C adlayer on the Si-terminated TaSi<sub>2</sub>(10-12) surface, surface cell area 1.53 nm²
functional: RPBE//rev-vdW-DF2
remark: not checked against measurements; the surface itself rearranges; lies above a mixture of thinner and denser layers in rev-vdW-DF2
average formation energy per adsorbate at a coverage of 7.9 nm⁻², relative to gas-phase CH<sub>4</sub> and H<sub>2</sub>: 2.45 eV
average formation energy per adsorbate at a coverage of 9.8 nm⁻², relative to gas-phase CH<sub>4</sub> and H<sub>2</sub>: 2.49 eV

NO on Si<sub>0.5</sub>Ge<sub>0.5</sub>(100)-(2×1):H, one H on every dimer atom, molecularly adsorbed at 0.82 per nm²
functional: HSE06-D3//r2SCAN+rVV10
remark: not checked against measurements; one random arrangement of the alloy; at best metastable, as a reacted form is lower in r2SCAN+rVV10
E<sub>ads</sub> (negative for stable adsorption): -0.15 eV

clean TiN(100), reaction Ru(PhEt)(Et-chd) → Ru(PhEt)* + Et-chd* (Ru(PhEt)(Et-chd) = (1-ethyl-1,4-cyclohexadiene)(ethylbenzene)ruthenium) at a full inhibitor layer of bis(dimethylamino)dimethylsilane (bound by SiMe2(NMe2)2 → SiC4H12N* + C2H6N*; 1.1 per nm²), 1.78 nm² periodic slab, gas held at 10 Pa
functional: transition-state theory on optB88-vdW//r2SCAN+rVV10
remark: not checked against measurements; a spectator ligand has slipped on or left its metal; a structure isn't fully relaxed; from a constrained structure, not a true saddle; its electronic state is in doubt; with estimated vibrations
Arrhenius activation energy for reaction from the adsorbed state (250 °C): 2.59 eV
log10 of the rate constant from the adsorbed state in s⁻¹ at 250 °C: -11.0

CHF<sub>3</sub> on a β-Si<sub>3</sub>N<sub>4</sub>(0001) substrate with NH<sub>2</sub> and NH areal densities of 6.0 and 6.0 nm⁻², respectively, molecularly adsorbed at 0.67 per nm²
functional: rev-vdW-DF2//r2SCAN+rVV10
remark: not checked against measurements
E<sub>ads</sub> (negative for stable adsorption): -0.37 eV

clean (110) facet of Mo, reaction MoO2(acac)2 → C10H13MoO6* + H* (by C-H scission; MoO2(acac)2 = bis(acetylacetonato)dioxomolybdenum) at a full inhibitor layer of aniline (bound by aniline → C6H6N* + ½ H2; 2.6 per nm²), less one molecule per cell,, 1.54 nm² supercell
functional: optB88-vdW//r2SCAN+rVV10
remark: not checked against measurements
transition-state energy relative to the separated reactants: -3.87 eV
activation barrier from the adsorbed state: 1.23 eV
transition-state energy difference between the inhibited and uninhibited surfaces (inhibited − uninhibited, each at its best site): 1.86 eV
ΔE<sub>rxn</sub> (separated reactants → adsorbed products): -4.74 eV

freestanding ZrO<sub>2</sub> membrane with (100) faces and 3 cation layers, derived from the polar oIII polymorph (Pca2_1), polar c axis, bare surfaces
functional: LDA on r2SCAN+rVV10 geometries
remark: not checked against measurements; the film left that phase as it relaxed, and what it became depends on the search
surface excess energy per unit area relative to the parent crystal, averaged over both sides: 1.629 J/m²
ΔE vs. bulk monoclinic (P21/c): 912.7 meV per cation
absolute vacuum-level difference between the two surfaces: 0.01 eV

the reaction SiHCH2CHCH2* → SiCH2CHCH2* + H* on Si-terminated MnP-type RhSi(011) (axes b < a < c)
functional: RPBE//rev-vdW-DF2
remark: the saddle has no imaginary mode on a rigid slab
intrinsic activation energy of the surface step, from the adsorbed reactant: 0.25 eV

amorphous-phase InGaZnO<sub>4</sub>, In atom (bonded to 6 O at 2.14 to 2.38 Å), sample 5, generated by quenching, no defect introduced
functional: LAK on r2SCAN geometries
remark: such values missed their lab check, which had only other elements; a learned potential made the glass; the sign means little, as η is near 1
C_Q(¹¹⁵In): 150 MHz

HfAl<sub>3</sub> (space group I4/mmm), hafnium atoms randomly occupying aluminum lattice sites, D0₂₂ structure, 6.2 defects per 100 lattice sites, i.e. 8% of the Al sublattice
functional: r2SCAN on PBEsol geometries
estimated relative weight of Hf states in the Fermi-level PDOS: 85 %
estimated relative weight of Al states in the Fermi-level PDOS: 15 %

a Si dangling bond (backed by three O) near the interface of nitrided SiO2 on Si(001), 5.9 Å into the amorphous SiO2 from interface 1, Fermi level at the VBM of Si, against H2 molecules
functional: HSE
remark: one site in one model; not checked against measurements
formation energy of the charge state +1 defect from the hydrogen-passivated site: 1.66 eV
formation energy of the charge state 0 defect from the hydrogen-passivated site: 1.84 eV
formation energy of the charge state -1 defect from the hydrogen-passivated site: 3.69 eV

surface reaction SiCl<sub>2</sub>F_ads → SiCl<sub>2</sub>_ads + F_ads on NiSi(010) terminated by both Ni and Si atoms (axis convention b < a < c)
functional: r2SCAN+rVV10//rev-vdW-DF2
remark: the same calculation in rev-vdW-DF2 missed its lab check
intrinsic activation energy of the surface step, from the adsorbed reactant: 0.53 eV

the aqueous cleavage of the Si-Br bond of Si(SiH3)3-Br (a cluster model of silicon after a halogen's etch) by water (helped by NH3), 3 further explicit waters, etchant at 1 mol/L, direct path with no adduct
functional: ωB97M-V/C-PCM//B3LYP-D4
remark: this method missed its lab check; the change with temperature is unreliable; rough, as its top isn't a saddle
log10 of the per-bond transition state theory rate in s⁻¹ at 80 °C in 1 M etchant: 6.6